Simulation summary

TiTaNb2C3 in R3m, V_Ti⁰ center, 28-atom simulation cell by r²SCAN+D3(BJ) → density of states within about 0.4 eV of the Fermi level 0.353 states/eV per atom
La6TiNbBi10 in P-31m by r2SCAN meta-GGA → density of states within about 0.4 eV of the Fermi level 0.504 states/eV per atom, energy of mixing from La3TiBi5 and La3NbBi5 in the P63/mcm structure -2.078 meV/atom
CoNi2Cu3Al6 in Cmmm, Ni_Cu⁰ center (next to 8 Al, 3 Cu and 3 Ni), 24-atom simulation cell by DFT-LDA → density of states within about 0.4 eV of the Fermi level 0.372 states/eV per atom, net spin moment of the cell 0.002 μB, largest spin moment on one atom 0.001 μB, spin polarisation near the Fermi level -2.02 %
PtSbSe in P2_13 by vdW-DF3-opt2 → density of states within about 0.4 eV of the Fermi level 0.413 states/eV per atom
hexagonal Ni3Sn, Bi_Sn center, 1 of 6 replaced by HSE06 hybrid DFT (remark: doubtful: the average over energy may be far from the value at the Fermi level itself, and can even change the other way) → density of states within about 0.4 eV of the Fermi level 0.414 states/eV per atom
CuCo2Te4 in I4_1/amd, Br_Te center, 1 of 16 replaced by DFT (PBEsol) → density of states within about 0.4 eV of the Fermi level 0.454 states/eV per atom
ZrTa2MoS8 in Pmm2 by HSE06+D3(BJ) → density of states within about 0.4 eV of the Fermi level 0.202 states/eV per atom, spin polarisation near the Fermi level 30.00 %, largest spin moment on one atom 0.347 μB
Mn2Ga5 in P4/mbm, vanadium-on-manganese substitution, 1 of 12 replaced by r2SCAN meta-GGA → density of states within about 0.4 eV of the Fermi level 0.364 states/eV per atom, spin polarisation near the Fermi level 5.76 %, net spin moment of the cell 28.67 μB, largest spin moment on one atom 3.102 μB
Mn2Fe4CoNi5 in Pmm2 by DFT (PBEsol) → density of states within about 0.4 eV of the Fermi level 1.150 states/eV per atom, spin polarisation near the Fermi level 10.96 %, largest spin moment on one atom 2.532 μB
Sc6InS4 in P2_1/m, In_i⁰ center, 44-atom simulation cell by HSE06 hybrid DFT → density of states within about 0.4 eV of the Fermi level 0.442 states/eV per atom
Sr5BiAs2 in I4/mcm, V_Sr⁰ center (4-fold site), 32-atom simulation cell by optB88-vdW → density of states within about 0.4 eV of the Fermi level 0.264 states/eV per atom
TaSi6C7 in R3m by rSCAN (remark: doubtful: the average over energy may be far from the value at the Fermi level itself, and can even change the other way) → density of states within about 0.4 eV of the Fermi level 0.135 states/eV per atom
Ru3Ir2 in P-6m2, Mn_Ir center (site 2 of 2), dopant: Mn, 8.33% by r2SCAN meta-GGA → density of states within about 0.4 eV of the Fermi level 0.862 states/eV per atom
SrZnSb2 in P4/nmm, Y_Sr center, 1 of 8 replaced by r2SCAN meta-GGA (remark: doubtful) → density of states within about 0.4 eV of the Fermi level 0.172 states/eV per atom
Y8GeAs4S3 in R-3m, Sb substituting for As (site 2 of 2), 1 in 8 by DFT-LDA → density of states within about 0.4 eV of the Fermi level 0.248 states/eV per atom
Mn3Co5 in Pmm2 by v2-sregTM (remark: doubtful) → density of states within about 0.4 eV of the Fermi level 1.141 states/eV per atom, spin polarisation near the Fermi level -12.81 %, largest spin moment on one atom 1.592 μB